Calculated properties

When the S_O defect near the amorphous HfO2/1L MoS2 interface (interface 2, depth 5.5 Å into a-HfO2, 3 hafnium neighbors) is calculated with HISS (remark: one site in one model; a metastable level in HSE06; the same calculation in HSE06 missed its lab check), the (+1/0) charge transition level above the VBM of monolayer MoS2 is 1.24 eV.